Cu2FeVO4 (space group P-1) was studied in r2SCAN+U, where its magnetic moment per atom equals 0.0 μB per atom. Within r2SCAN+rVV10, monoclinic PbThF6 (space group P2_1/m, No. 11) is found to have a V/N of 14 Å3/atom. Within r2SCAN, orthorhombic ZrTi3Rh4 (space group Cmmm, No. 65) is found to have a density ρ of 8.73 g/cm^3, a cohesive energy per atom of 5.99 eV/atom and a DOS(EF) of 0.923 per eV per atom. Within r2SCAN, trigonal La2Pd2BiSb (space group P3m1, No. 156) is found to have an E_f of -1.2 eV/atom. Within PBEsol, orthorhombic ScPtAl (space group Pnma, No. 62) is found to have a density ρ of 8.60 g/cm^3 and a DOS(EF) of 0.47 per eV per atom. hexagonal NaZnSb (space group P6_3/mmc, No. 194) was studied in an optimally tuned hybrid with spin-orbit coupling, where its theoretical bandgap energy equals 1.4 eV. Within r2SCAN, MgMnS2 (space group R-3m) is found to have an E_f of -1.4 eV/atom. Within r2SCAN, Mn3Pt (space group P-4m2) is found to have a maximum on-site magnetic moment of 3.86 μ_B, a Js of 0.00 T, a magnitude of the spin polarization at the Fermi level of 0.0 % and an energy change from FM to the most stable non-FM ordering of -234 meV per magnetic atom. In experiments on Mn3Pt (Cu3Au type, Pm-3m), the ordered moment is 3 μB (for Mn, 77 K, atomically ordered). Within r2SCAN, tetragonal CsAl2F7 (space group P4/mmm, No. 123) is found to have a magnetic moment per atom of 0.0 μB per atom. cubic ScPd (space group Pm-3m, No. 221) was studied in PBE, where its density ρ equals 6.90 g/cm^3, its signed distance to the hull of all other phases (positive above) equals -66 meV atom⁻¹, its cohesive energy per atom equals 4.81 eV/atom and its DOS(EF) equals 0.68 per eV per atom. Within r2SCAN, Li14N5 (space group C2) is found to have a magnetic moment per atom of 0.1 μB per atom. Within HSE06, monoclinic B4SeS3 (space group Pm, No. 6) is found to have a theoretical minimum vertical gap between the valence and conduction bands of 3.03 eV.